DFT results

AmO2 (#141)
functional: r²SCAN-L
magnetic moment: 1.67 μB per atom

WRu2Ni3Al4 (#99), +2% uniaxial strain parallel to [110]
functional: MS0
density of states within about 0.2 eV of the Fermi level: 0.585 states/eV per atom

CaBeNH (#156)
functional: hybrid DFT (HSE06)
density: 2.610 g/cm³
mean distance to the nearest neighbour: 1.762 Å
lattice constant a: 3.168 Å
lattice constant c: 4.693 Å
mean distance from the N site to its 3 nearest neighbours: 1.904 Å

C7H8N4S (P21), at 2 GPa
functional: HSE06+D3
calculated band gap: 3.35 eV